{"compound": "wurtzite GaN alloyed with Mg and Ti at 16.7% and 16.7% of the cation sites, respectively", "system": "film orientation (0001), +2% biaxial strain, Ga32Mg8Ti8N48 simulation cell, one quasi-random structure", "method": "DFT (r2SCAN)", "remark": "not checked against measurements", "cell length a [angstrom]": 3.300, "lattice constant c [angstrom]": 5.109}
{"compound": "(Ca, Hf) co-doped layered hexagonal Al0.75Sc0.25N with 4.17% Ca and 4.17% Hf on the cation sites, layers held flat", "system": "fully relaxed Al32Sc12Hf2Ca2N48 supercell, one special quasi-random structure", "method": "r2SCAN+rVV10", "remark": "not checked against measurements", "cell length a [angstrom]": 3.443, "lattice constant c [angstrom]": 4.306}
{"compound": "anatase TiO2 supercell of 16 formula units with 1 Ti replaced by Zn and 2 H added interstitially", "system": "most favorable arrangement found, P1 symmetry, no external stress, a ≤ b in the ideal anatase frame", "method": "DFT (LDA)", "remark": "not checked against measurements", "a-axis length [angstrom]": 3.732, "lattice constant b [angstrom]": 3.737, "lattice parameter c [angstrom]": 9.557, "V/Z [Å3]": 33.31, "maximum deviation of the cell angles from 90° [degrees]": 0.2}
{"compound": "SrTiO3/CaTiO3 superlattice (perovskite structure, (110) orientation)", "system": "cation planes per layer: 2 and 2 alternating, stress: 0, space group: P-1, axes: pseudocubic, a ≤ b", "method": "DFT (PBEsol)", "remark": "not checked against measurements", "a-axis length [angstrom]": 3.840, "lattice constant b [angstrom]": 3.851, "lattice parameter c [angstrom]": 3.860, "V/Z [Å3]": 57.09, "mean octahedron–anion–octahedron bond angle [degrees]": 160.8, "maximum deviation of the cell angles from 90° [degrees]": 0.2}